{"compound": "Re₂TaTi", "space_group": "P4/mmm", "method": "r2SCAN meta-GGA", "bulk modulus [GPa]": 271}